Compound & System & Theory & Remark & Result \\
\hline
a-InGaZnO (In:Ga:Zn = 1:3:6) & H atom (neighbours Ga at 1.77 Å (which has 3 O), Zn at 1.86 Å (3 O), Zn at 2.02 Å (3 O); nearest O at 2.70 and 2.73 Å) at an O vacancy holding one H (charge 0; as H on metal; the missing O was bonded to 1 Ga and 3 Zn; nearest metals Ga at 1.8 Å, Zn at 1.9 Å, Zn at 2.2 Å, Zn at 2.7 Å and Zn at 3.3 Å) & r²SCAN & not checked against measurements; a learned potential made the glass; this form is never the stable one in HSE06 & isotropic ¹H hyperfine coupling 4.7 MHz; principal ¹H hyperfine value (smallest in size) 3.9 MHz; principal ¹H hyperfine value (middle in size) 4.0 MHz; principal ¹H hyperfine value (largest in size) 6.2 MHz \\
zincite (zinc oxide) & substitutional Sn impurity at the Zn site next to H in an interstitial position, charge +1, Cs symmetry, local vibrational mode: the 2nd highest of 4, a bend or wag of H across its bond to O & r²SCAN & - & share of the mode's kinetic energy (on the defect's H) 0.93; share of the mode's kinetic energy (on an O 0.97 Å from the defect's H) 0.05; angle of the motion from the c axis (for the defect's H) 17 degrees \\
amorphous InGaZnO4 & O atom (bonded to 2 In and 1 Ga; 3.58 Å from the defect) at an O vacancy holding one H (charge -1; as H on metal; the missing O was bonded to 2 Ga and 1 Zn; nearest metals In at 2.0 Å, In at 2.1 Å, In at 2.4 Å, Ga at 2.8 Å and Ga at 3.5 Å) & r²SCAN & not checked against measurements; a learned potential made the glass; it may ionize in a larger cell; metals trap two of the electrons, and in HSE06 such forms are almost never as stable as charge +1; without the cell's charged background, about 0.2 eV higher per unit of positive charge; with the core hole its sign may differ & initial-state O 1s binding-energy shift (relative to its element's mean in the defect-free film) -0.53 eV; initial-state O 1s binding-energy shift (relative to the same atom without the defect) -0.34 eV \\
Ga-doped wurtzite Al$_{0.75}$Sc$_{0.25}$N with Ga on 8.33% of cation sites & (0001) film at -1% biaxial strain, one quasi-random Al32Sc12Ga4N48 cell, single domain & LDA & not checked against measurements & piezoelectric constant e33 2.00 C/m²; piezoelectric constant e31 -0.77 C/m²; piezoelectric constant e15 -0.37 C/m²; piezoelectric constant e31,f of a clamped film -1.80 C/m² \\